DFT results

CoFe (11-20) surface (No. 166), 7.6-Å-thick slab by EAM (force field) => surface energy 2.01 J/m2
Pt2Si3 (P63/mmc), (0001) surface, 6.1 Å film by MACE-MPA-0 (machine-learned potential) => surface energy 1.38 J/m2
RuCuAl2 (110) surface (No. 67), 8.6-Å-thick slab by PBE (remark: doubtful: it includes the strain energy of another functional's geometry) => surface energy 1.60 J/m2
metallic silver (111) surface (No. 225), 7.2-Å-thick slab by PBEsol (remark: doubtful: it includes the strain energy of another functional's geometry) => surface energy 1.01 J/m2; vs observed: Ag (Fm-3m): mean surface energy 1.14 J/m² (crystal-vapor)
GeSi4C (11-20) surface (No. 156), 3.6-Å-thick slab by PBEsol => surface energy 0.74 J/m2
zinc-blende GaBi (F-43m), (110) surface, 11.4 Å film by WC => surface energy 0.44 J/m2
BaGa4Sn (11-20) surface (No. 156), 4.8-Å-thick slab by r2SCAN (remark: doubtful: it includes the strain energy of another functional's geometry) => surface energy 0.43 J/m2
TiTaSi4 (010) surface (No. 38), 5.3-Å-thick slab by SevenNet-0 (machine-learned potential) => surface energy 1.74 J/m2
ilmenite cadmium metatitanate (10-11) surface, 13.0-Å-thick slab by PBEsol => surface energy 1.08 J/m2
ZrTiNbN3 (010) surface (No. 44), 4.4-Å-thick slab by r2SCAN => surface energy 1.44 J/m2
actinium dihydride (111) surface (No. 225), 10.1-Å-thick slab by r2SCAN => surface energy 0.61 J/m2
MgAg2Al (110) surface (No. 225), 9.2-Å-thick slab by EAM (force field) => surface energy 0.74 J/m2
zincblende gallium monoarsenide (110) surface, 6.1-Å-thick slab by SCAN (remark: doubtful: it includes the strain energy of another functional's geometry) => surface energy 0.76 J/m2; vs observed: surface energy 0.73 J/m² (single crystal, (110) face, indentation bend fracture)
Ni2AgSn (Fm-3m), (110) surface, 4.3 Å film by PET-MAD-S 1.6 (machine-learned potential) => surface energy 1.15 J/m2
ThPb (11-20) surface (No. 166), 8.7-Å-thick slab by r2SCAN => surface energy 0.92 J/m2
Cd2P3I (C2/c), (001) surface, 14.7 Å film by MACE-MPA-0+D3(BJ) (machine-learned potential) => surface energy 0.74 J/m2
yttrium orthoniobate (001) surface (No. 13), 13.1-Å-thick slab by SevenNet-0 (machine-learned potential) => surface energy 0.85 J/m2
WMoC (010) surface (No. 18), 5.2-Å-thick slab by PET-OMat-S (machine-learned potential) => surface energy 2.97 J/m2
In2AlP3 (010) surface (No. 9), 6.1-Å-thick slab by LDA (remark: doubtful: it includes the strain energy of another functional's geometry) => surface energy 0.99 J/m2
InAlSb2 (11-20) surface (No. 160), 4.5-Å-thick slab by PBE => surface energy 0.35 J/m2
RuIr2Si6 (100) surface (No. 139), 5.9-Å-thick slab by PBEsol => surface energy 1.44 J/m2
Fe4Ni (010) surface (No. 69), 6.0-Å-thick slab by EAM (force field) => surface energy 1.61 J/m2
Ca2PtZn (Amm2), (010) surface, 8.4 Å film by PBEsol (remark: doubtful: it includes the strain energy of another functional's geometry) => surface energy 0.80 J/m2
WGeSi (I4mm), (100) surface, 9.8 Å film by PBEsol => surface energy 2.58 J/m2